According to r2SCAN ΔSCF, an N atom (bonded to 3 Ti at 1.93 to 2.00 Å and 1 Hf at 2.08 Å; 2.3 Å from the defect's centre; 0.7 Å outside the electrode's outer plane that the polarization points towards) at interstitial F (1.6 Å into the electrode from the electrode's outer plane that the polarization points towards) in a stack of TiN(111)/Hf0.5Zr0.5O2 (orthorhombic)/TiN(111) + 5.6 O/nm² (remark: atoms' shifts narrowly missed their lab check; one small model of the interface; the oxide has a head-to-head domain wall; includes a wider rearrangement of the stack; atoms move off their sites; the defect has rebonded away from its first site) has a N 1s core-level shift relative to the same atom in the defect-free structure of -1.62 eV.

According to PBEsol ΔSCF on r2SCAN+rVV10 geometries, an N atom (bonded to 2 C and Hf, and to Hf of the surface; one of 2 alike) of intact adsorbed Hf(NEtMe)4 on pristine monoclinic HfO2(-111) (adsorbed at an areal density of 0.76/nm²) (remark: not checked against measurements) has a N 1s core-electron binding energy (CEBE) relative to that of N with 2 C and one Hf as bonded neighbors in the free TEMAH molecule of -0.03 eV.

At the HSE06 ΔSCF level, an N atom (bonded to 1 H at 1.01 Å, 1 Al at 1.90 Å and 2 Ga at 1.97 Å; bonded to the added H; 6.4 Å into the Al0.25Ga0.75N from the interface at the N face (000-1) of Al0.25Ga0.75N) at interstitial H (charge +1; 5.4 Å into the Al0.25Ga0.75N from the interface at the N face (000-1) of Al0.25Ga0.75N) in a stack of Al2O3-covered Al0.25Ga0.75N(0001) (remark: atoms' shifts narrowly missed their lab check; one small model of the interface; the glass has partly ordered) shows a N 1s XPS peak shift towards higher binding energy from the mean peak position inside defect-free Al0.25Ga0.75N of 1.39 eV.

At the PBEsol ΔSCF on r2SCAN+rVV10 geometries level, an N atom (in a molecule with no bond to the surface; bonded to H, N and C; donating an H bond to N) of intact adsorbed benzotriazole on NH2/NH-terminated β-Si3N4(0001) with 6.0 NH2 nm⁻² and 6.0 NH nm⁻² (adsorbed at an areal density of 0.67/nm²) (remark: not checked against measurements) shows a core-level N 1s binding-energy shift (relative to N bonded to H, C and N in gaseous benzotriazole) of -2.30 eV.

According to PBEsol ΔSCF on r2SCAN+rVV10 geometries, an N atom (in C7H11NZr; bonded to 2 C and Zr; accepting an H bond from O) of the adsorbed product of the step O-Zr(C5H5)(NMe2)2* + H → O-Zr(C5H5)(NMe2)* + HNMe2 (earlier: ZrCp(NMe2)3 binds at O-H and loses NMe2 as HNMe2) on α-cristobalite SiO2(101) with 4.9 single silanols per nm² (coverage 0.61 per nm²) (remark: not checked against measurements; the product may have lower forms) has a ΔBE N 1s vs. isolated ZrCp(NMe2)3 molecule (N bonded to 2 C and Zr, 3-atom average) of 0.15 eV.

At the r2SCAN ΔSCF on r2SCAN+rVV10 geometries level, an N atom (bonded to 2 C and Hf, and to Ti of the surface; one of 2 alike) of intact adsorbed Hf(NMe2)4 on hydroxylated anatase TiO2(001), with 4.7 terminal OH per nm² (coverage 0.78 per nm²) (remark: not checked against measurements; the real surface's full reconstruction is left out; at best metastable, as a reacted form is lower) shows a N 1s XPS peak shift in binding energy, with N bonded to 2 C and one Hf in vapor-phase Hf(NMe2)4 set to zero of 0.38 eV, an initial-state component of the N 1s XPS chemical shift with respect to N bonded to 2 C and Hf in gaseous tetrakis(dimethylamido)hafnium of 1.84 eV and a ΔBE_final-state(N 1s) vs. N bonded to 2 C and Hf in Hf(NMe2)4(g) of -1.46 eV.

At the PBEsol ΔSCF on r2SCAN geometries level, the complex formed by an O substitutional on N and an In substitutional on Ga in gallium nitride (charge +1, atom: N with 3 Ga at 1.93 to 1.94 Å and 1 In at 2.09 Å, 2.1 Å from the defect) (remark: such values missed their lab check) shows a N 1s core-electron binding energy shift (ΔCEBE) relative to the pristine lattice of 0.32 eV.

According to r2SCAN ΔSCF, N on O's site next to S on O's site in beta-Ga2O3 in C2/m (charge +1, on the O site with 3 Ga at 1.84 to 1.94 Å, atom: N with 1 S at 1.73 Å and 3 Ga at 1.96 to 2.06 Å, part of the defect) (remark: such values missed their lab check) has a ΔE_B(N 1s) relative to N_O (q = -1) of 3.37 eV, a N 1s initial-state CLS vs. N_O (q = -1) of 3.32 eV and a final-state contribution to the N 1s core-level shift relative to N on the O site in charge state -1 of 0.05 eV.

At the PBEsol ΔSCF on r2SCAN+rVV10 geometries level, an N atom (in C4H12N2Sn; bonded to 2 C and Sn; one of 2 alike) of the adsorbed product of the step O-H* + O-Sn(NMe2)3* → (O)2Sn(NMe2)2* + HNMe2 (earlier: Sn(NMe2)4 binds at O-H and loses NMe2 as HNMe2) on non-crystalline InGaZnO4 carrying 6.9 OH per nm² of surface (adsorbed at an areal density of 0.86/nm²) (remark: not checked against measurements; one small patch, and a learned potential made the glass; the surface is metastable, as it has a lower form; the product may have lower forms) shows a N 1s binding energy shift with respect to N bound to 2 C and one Sn in gas-phase TDMASn of -1.01 eV.

At the PBEsol ΔSCF on r2SCAN+rVV10 geometries level, an N atom (bonded to 2 C and Hf; one of 2 alike) of intact adsorbed Hf(NMe2)4 on (0001)-oriented AlN with three-quarters of a monolayer of fluorine atoms, referenced to the topmost aluminum layer (adsorbed at an areal density of 1.00/nm²) (remark: not checked against measurements; the slab has an unscreened polarization field; partly dissociated, with a bond stretched by over 18%; a bond of the surface opens) shows a N 1s XPS peak shift in binding energy, with N bonded to 2 C and one Hf in vapor-phase Hf(NMe2)4 set to zero of 0.54 eV.

At the r2SCAN ΔSCF level, the complex formed by a Si substitutional on Al and a N substitutional on O in α-alumina (charge -2, atom: N with 1 Si at 1.69 Å and 3 Al at 1.88 to 1.96 Å, part of the defect) (remark: such values missed their lab check) shows a ΔE_B(N 1s) relative to N_O (q = -1) of 0.63 eV, a N 1s initial-state CLS vs. N_O (q = -1) of 0.79 eV and a final-state contribution to the N 1s core-level shift relative to N on the O site in charge state -1 of -0.16 eV.

At the PBEsol ΔSCF on HSE06 geometries level, an N atom (bonded to 3 Si at 1.69 to 1.83 Å; 3.5 Å from the defect's centre; 0.3 Å into the Si from the interface) at an N vacancy (charge +1; 3.2 Å into the amorphous Si2N2O from the interface) in a stack of Si2N2O/Si(001) stack (remark: atoms' shifts narrowly missed their lab check; one small model of the interface) shows a N 1s core-level shift relative to the same atom in the defect-free structure of 0.63 eV, a N 1s initial-state shift referenced to the same atom without the defect of 0.58 eV and a core-hole screening contribution to the N 1s shift with respect to the same atom in the absence of the defect of 0.05 eV.